With r2SCAN+rVV10//rev-vdW-DF2, we obtain for the dissociation of adsorbed CH₃CHOH into adsorbed CH₃CHO and H on W(110) (remark: the same calculation in rev-vdW-DF2 missed its lab check) an ETS − EIS, with the adsorbed reactant as initial state of 0.52 eV.